Calculated properties

With DFT-HSE06, we obtain for Ca3Li3SnZn5 (Imm2, orthorhombic) (remark: doubtful: the cell and its end members may not have kept one structure) a ΔE_mix vs. Immm Ca6Zn5Sn and Immm Li6Zn5Sn of 62.51 meV atom⁻¹.
Calculations on CaLi5SnZn5 (Cm, monoclinic) with DFT-r2SCAN (remark: doubtful: the cell and its end members may not have kept one structure) yield a ΔE_mix vs. Immm Ca6Zn5Sn and Immm Li6Zn5Sn of 38.69 meV atom⁻¹.